First-principles data

compound  case  method  remark  peak cross-section of the O K-edge absorption (1st of 2 peaks) [Mb]  peak cross-section of the O K-edge absorption (2nd of 2 peaks) [Mb]
a-InGaZnO4 (low density, 5.53 g/cc)  O atom (neighbours Zn at 1.88 Å (which has 3 O), Ga at 1.89 Å (4 O), Zn at 2.07 Å (4 O), Zn at 2.09 Å (4 O); 2.21 Å from the defect) at an O vacancy (charge +2; the missing O was bonded to 2 Ga and 3 Zn; nearest metals Zn at 2.1 Å, Ga at 2.2 Å, Zn at 2.4 Å, Zn at 2.4 Å and Ga at 2.8 Å), 1 eV broadening, energy scale calibrated to ZnO's measured peak  LAK with a full core hole on r2SCAN geometries  not checked against measurements; a learned potential made the glass; includes a lasting rearrangement of the glass  1.41  0.43